{"compound": "CaCdAsH", "space_group": "#123", "system": "1 + 1 superlattice", "method": "PBEsol", "remark": "doubtful: the cell is unstable against strain in DFT", "c11 [GPa]": 85.26, "c12 [GPa]": 55.30, "c13 [GPa]": 26.66, "c33 [GPa]": 111.7, "c44 [GPa]": -39.01}
{"compound": "LaYGe4 (lanthanum yttrium germanide)", "space_group": "#191", "system": "1 + 1 superlattice", "method": "PET-OMat-S (machine-learned potential)", "c11 [GPa]": 73.75, "c12 [GPa]": 88.52, "c13 [GPa]": 34.97, "c33 [GPa]": 88.56, "c44 [GPa]": 23.34}